According to DFT (PBEsol), AlGaSc2O6 (R3, no. 146) (shear strain of +2.25% between the [0001] and [1-100] directions) has an average nearest-neighbour interatomic distance of 1.942 Å, a minimum first-shell distance around Ga of 1.942 Å and a longest Ga bond length in the first coordination shell of 2.108 Å.
At the r2SCAN meta-GGA level, HfV2TiSi8 (Cm) (+1% biaxial strain in the (001) plane, other dimensions held) shows an average nearest-neighbour interatomic distance of 2.483 Å, a minimum first-shell distance around Si of 2.371 Å and a longest Si bond length in the first coordination shell of 3.256 Å.
According to DFT (PBEsol), GdCl3 (P63/m) (+2% uniaxial strain along [0001], other dimensions held) has an average nearest-neighbour interatomic distance of 2.814 Å, a minimum first-shell distance around Gd of 2.814 Å and a longest Gd bond length in the first coordination shell of 2.889 Å.
According to DFT (PBE), dicobalt silicide (Co2Si) (P63/mmc, no. 194) (fixed Pd2Si cell) has an average nearest-neighbour interatomic distance of 2.549 Å and a mean first-shell distance at the Co site of 2.743 Å.
At the DFT (PBE) level, AlNbTiLu (Pmm2, no. 25) (fixed LuHfNbAl cell) shows an average nearest-neighbour interatomic distance of 2.965 Å and a mean distance d_avg of the 12 nearest atoms from the Ti site of 3.101 Å.
At the DFT (PBEsol) level, NiCoGeSi (Pm, no. 6) ([001] axis strained by +2%, remaining dimensions unchanged) shows an average nearest-neighbour interatomic distance of 2.295 Å, a minimum first-shell distance around Ge of 2.300 Å and a longest Ge bond length in the first coordination shell of 2.641 Å.
At the DFT (PBEsol) level, a sheet of Zr2SSe3 shows an average nearest-neighbour interatomic distance of 2.601 Å, a thickness excluding van der Waals radii of 3.369 Å, a lattice constant a of 3.617 Å, a length of lattice vector b of 6.263 Å and a mean distance d_avg of the 6 nearest atoms from the Zr site of 2.666 Å.
At the DFT (PBEsol) level, a sheet of VHf2Se6 (-2.4% in-plane biaxial strain) shows an average nearest-neighbour interatomic distance of 2.555 Å, a thickness excluding van der Waals radii of 3.304 Å, a minimum first-shell distance around Hf of 2.590 Å and a longest Hf bond length in the first coordination shell of 2.662 Å.